Calculated properties

| crystal | symmetry | system | method | work function [eV] |
|---|---|---|---|---|
| AuAg4Al | Cmmm | (100) surface, 7.8 Å film | DFT (r2SCAN) | 4.4 |